a-Ta2O5 (4.7 OH/nm²) after the reaction O-H* + Ru(EtCp)2 → O-Ru(EtCp)* + EtCpH, reaction Ru(EtCp)* + H2 → RuH* + EtCpH, 1.27 nm² cell | r2SCAN+rVV10 (remark: not checked against measurements; a lower path may exist; one patch of a glass that a learned potential made; the adsorbed molecule has a nearly broken bond; the saddle covers only part of the step; the slab has a lower form) | activation energy from the adsorbed state 1.35 eV